First-principles data

compound & method & nearest-neighbor V-V distance (shortest) [Å] \\
\hline
Σ7 (321)[-111] symmetric tilt grain boundary in bcc V & r2SCAN & 2.29 \\